DFT results

Compound & Symmetry & System & Method & Remark & Work function [eV] \\
\hline
ordered Sn$_{0.5}$Ge$_{0.5}$Te$_2$ & - & free-standing 2D crystal & DFT-r2SCAN & doubtful & 5.25 \\
monoclinic CrPt$_3$Se$_8$ & P2/m, No. 10 & free-standing 2D crystal, layer count 1 & DFT (LDA) & - & 5.54 \\
monoclinic NbWSi$_4$ & P2$_1$/m, No. 11 & (010)-oriented surface, slab thickness = 4.6 Å & DFT-PBE & - & 4.39 \\
anti-rutile Ti$_2$N & - & (100)-oriented surface, slab thickness = 7.4 Å & DFT (LDA) & - & 2.67 \\